Calculated properties

* SiO2 on Si0.75Ge0.25(001) strained to Si, O vacancy with added F (charge -1; 3.8 Å into the amorphous SiO2 from the interface; nearest its centre are Si at 0.6 Å, O at 1.4 Å and O at 1.5 Å) in a stack: PBEsol on HSE06 geometries (remark: atoms' shifts narrowly missed their lab check; one small model of the interface; the alloy is an ordered stand-in) change in initial-state Si 2p binding energy caused by the defect at one atom 0.6 Å from its centre -0.04 eV, change in initial-state O 1s binding energy caused by the defect at one atom 1.4 Å from its centre -0.19 eV, change in initial-state O 1s binding energy caused by the defect at one atom 1.5 Å from its centre -0.24 eV, change in initial-state O 1s binding energy caused by the defect at one atom 1.8 Å from its centre -0.15 eV, change in initial-state Si 2p binding energy caused by the defect at one atom 2.8 Å from its centre -0.07 eV, change in initial-state Si 2p binding energy caused by the defect at one atom 3.0 Å from its centre -0.42 eV
* Si(001)–SiO₂ interface model 2, O vacancy (charge 0; 1.4 Å into the amorphous SiO2 from the interface; nearest its centre are Si at 1.1 Å, Si at 1.4 Å and O at 2.2 Å) in a stack: PBEsol on HSE06 geometries (remark: atoms' shifts narrowly missed their lab check; one small model of the interface) change in initial-state Si 2p binding energy caused by the defect at one atom 3.9 Å from its centre 0.10 eV, change in initial-state O 1s binding energy caused by the defect at one atom 4.0 Å from its centre -0.10 eV, change in initial-state Si 2p binding energy caused by the defect at one atom 4.1 Å from its centre 0.00 eV
* HfO₂/SiO₂ gate stack on Si(110), Si dangling bond (backed by three Si, a centre of the Pb family) (charge 0; spin moment 1 μB; 0.8 Å into the Si from the Si/SiO2 interface at the channel's upper face; nearest its centre are Si at 0.0 Å, Si at 2.3 Å and Si at 2.3 Å) in a stack: PBEsol on HSE06 geometries (remark: atoms' shifts narrowly missed their lab check; one small model of the interface) change in initial-state Si 2p binding energy caused by the defect at one atom 0.0 Å from its centre 0.14 eV, defect-induced Si 2p BE shift without final-state effects (mean of 3 atoms 2.3 Å from the defect center) 0.02 eV, change in initial-state O 1s binding energy caused by the defect at one atom 3.2 Å from its centre 0.00 eV, change in initial-state O 1s binding energy caused by the defect at one atom 3.3 Å from its centre 0.00 eV, change in initial-state Si 2p binding energy caused by the defect at one atom 3.6 Å from its centre 0.03 eV, defect-induced O 1s BE shift without final-state effects (mean of 2 atoms 3.7 Å from the defect center) -0.01 eV
* SiO₂/Si₃N₄ stack (structure 2), N dangling bond (backed by two Si) (charge +1; 5.3 Å into the amorphous Si3N4 from the interface; nearest its centre are N at 0.0 Å, N at 1.5 Å and Si at 1.7 Å) in a stack: PBEsol on HSE06 geometries (remark: atoms' shifts narrowly missed their lab check; one small model of the interface) change in initial-state Si 2p binding energy caused by the defect at one atom 3.1 Å from its centre 0.62 eV, defect-induced N 1s BE shift without final-state effects (one atom 3.4 Å from the defect center, lower signed value of the 2 site types there) 0.63 eV, initial-state contribution to the defect-induced N 1s binding-energy shift ΔEB of an individual atom 3.4 Å from the defect center (algebraically higher of 2 distinct shifts at that distance) 0.69 eV, change in initial-state N 1s binding energy caused by the defect at one atom 3.7 Å from its centre 0.59 eV